DFT results

With SCAN+rVV10, we obtain for the (11-20) surface of InAl3P2Sb2 (P3m1) (6.3 Å film) a theoretical Eg^dir of 0.879 eV. Calculations on ordered PtSe₀.₂₅S₁.₂₅Te₀.₅ (P1) with HSE06+D3(BJ) yield a DOS near EF (about ±0.4 eV) of 0.119 states/eV per atom. Calculations on the point defect Y_In⁰ (12-fold site) in In₅FeY (P4/mmm) (28 atoms/cell) with DFT-r2SCAN yield a DOS near EF (about ±0.4 eV) of 0.426 states/eV per atom, a net spin magnetization integrated over the cell of 0.000 μB and a maximum spin magnetic moment on a single atom of 2.665 μB. With PET-OMat-S (machine-learned potential), we obtain for the point defect Sb_Ge (site 5 of 5) in ordered Sn₀.₃₁₂₅Ge₀.₃₁₂₅Si₀.₃₇₅ (P3m1) (on 1 of 15 sublattice sites) a substitutional energy of 0.4 eV.